HSE06 gives monoclinic Zn$_{2}$MgAsClI$_{2}$ [Pm] a calculated lowest direct bandgap of 2.574 eV.
PBEsol gives tetragonal InAl$_{8}$ [I4/mmm] a wavenumber of the lowest-lying optical phonon at the Brillouin zone centre (negative if imaginary) of 79.90 1/cm.